First-principles data

- Au$_{2}$BaSn$_{2}$ (#139): r2SCAN CIE L* 78, CIELAB a* -1, CIELAB b* (+ yellow, − blue) -3, C* 3
- Ni$_{16}$Si$_{7}$Ta$_{6}$ (#225): r2SCAN CIE L* 79, CIELAB a* 1, CIELAB b* (+ yellow, − blue) 4, C* 4
- AuPd$_{3}$Sn$_{4}$Y$_{2}$ (#115): r2SCAN CIE L* 75, CIELAB a* 1, CIELAB b* (+ yellow, − blue) 4, C* 4
- La$_{5}$PdSn$_{2}$ (#55): r2SCAN CIE L* 75, CIELAB a* 2, CIELAB b* (+ yellow, − blue) 2, C* 3
- Cu$_{3}$Ir$_{2}$Zn$_{3}$ (#47): r2SCAN CIE L* 78, CIELAB a* 0.00, CIELAB b* (+ yellow, − blue) 4, C* 4
- Ir$_{4}$LaSn$_{6}$ (#121): r2SCAN CIE L* 75, CIELAB a* -4, CIELAB b* (+ yellow, − blue) -1, C* 4
- AsNi$_{4}$ (#87): r2SCAN CIE L* 79, CIELAB a* 1, CIELAB b* (+ yellow, − blue) 7, C* 7
- Ga$_{2}$MgZn (#62): r2SCAN CIE L* 90, CIELAB a* -1, CIELAB b* (+ yellow, − blue) -2, C* 2
- IrLa$_{2}$Pd$_{3}$Sn$_{4}$ (#115): r2SCAN CIE L* 76, CIELAB a* -3, CIELAB b* (+ yellow, − blue) 15, C* 15
- AsHfSb (#129): r2SCAN CIE L* 79, CIELAB a* 0.00, CIELAB b* (+ yellow, − blue) 6, C* 6
- Ba$_{2}$Ga$_{6}$Ir (#164): r2SCAN CIE L* 81, CIELAB a* -3, CIELAB b* (+ yellow, − blue) 8, C* 9
- LaNi$_{4}$Y (#216): r2SCAN CIE L* 81, CIELAB a* -4, CIELAB b* (+ yellow, − blue) 1, C* 4